Simulation summary

Fm-3m AcH2(111) on F-43m GaAs(111)B, fit 2 was studied in r2SCAN+rVV10 (remark: this method failed a lab check: work of separation), where its work of separation equals 2.06 J/m².
Within r2SCAN+rVV10, P63/m Ti3Se4(10-10) on P-4m2 AlGaAs2(100) [zincblende (110)] (remark: this method failed a lab check: work of separation) is found to have a work of separation of 0.999 J/m².
Within r2SCAN+rVV10, PbSe(100) on a NaF(100) substrate, fit 2 is found to have a work of separation of 0.287 J/m², a shortest distance across of 3.02 Å and an interface dipole of 0.585 eV.
Within r2SCAN+rVV10, PbTi3O7(001) on a CeO2(111) substrate is found to have a work of separation of 1.74 J/m², a shortest distance across of 1.89 Å and an interface dipole of 1.14 eV.
Tb(0001) on a cubic Pr2O3(110) substrate, fit 2 was studied in r2SCAN+rVV10 (remark: this method failed a lab check: work of separation), where its work of separation equals 1.77 J/m².
Within r2SCAN+rVV10, I-42d CuGaSe2(110) on Pnma MoO3(100) is found to have a work of separation of 0.424 J/m², a shortest distance across of 1.96 Å and an interface dipole of -1.46 eV.
Within r2SCAN+rVV10, WO3(001) on a Sb2S3(100) substrate is found to have a work of separation of 0.165 J/m², a shortest distance across of 2.75 Å and an interface dipole of 0.645 eV.
Pt(111) on an Ag(111) substrate, fit 2 was studied in r2SCAN+rVV10, where its work of separation equals 3.51 J/m², its shortest distance across equals 2.82 Å and its contact potential equals 1.25 eV.